Calculations on the reaction Zn(hfac)* → Zn* + hfac* on Ir(111) (hfac: hexafluoroacetylacetonate) with optB88-vdW//rev-vdW-DF2 (remark: the same calculation in rev-vdW-DF2 missed its lab check) yield an activation barrier relative to the adsorbed reactant of 0.52 eV.

Calculations on a free-standing wurtzite (P6_3mc) ZnO(11-20) slab with 10 cation layers (4 H2O adsorbed on each surface per 29 Å² cell) with one-shot HSE06 on r2SCAN+rVV10 orbitals and geometries (remark: not checked against measurements; some molecules are loosely bound and turn easily; sensitive to the arrangement of H; the k-mesh can miss a band edge) yield a mean electron affinity χ of the two faces, referenced to the bulk conduction band minimum of 4.87 eV.

Calculations on the dissociation of Al(CH3CH(CH2)CH3)2(Me-amd)* into Al(CH3CH(CH2)CH3)(Me-amd)* and CH3CH(CH2)CH3* on Al/Sc-terminated Al3Sc(111) (Me-amd: N,N'-dimethylacetamidinate) with optB88-vdW//rev-vdW-DF2 (remark: the same calculation in rev-vdW-DF2 missed its lab check) yield an activation barrier relative to the adsorbed reactant of 0.69 eV and a transition-state level on the energy profile, with the gas-phase reactant as zero of -1.02 eV.

With PBE0-D3(BJ)/SMD//B3LYP-D4, we obtain for peracetic acid oxidation of the Ge–Ge bond of the Ge model cluster Ge(GeH3)2(OH)–GeH3 in water (3 extra explicit waters, c(etchant) = 1 mol/L, oxidation in one step) (remark: this method missed its lab check) a ΔGRC relative to isolated reactants (T = 25 °C) of 12.7 kJ/mol, a Gibbs energy of the transition state relative to the separated reactants (3 Ge-O bonds form, Ge-Ge breaks and O-O breaks, 25 °C) of 113.4 kJ/mol and a G_rel of the product complex (25 °C, reference: infinitely separated reactants) of -347.4 kJ/mol.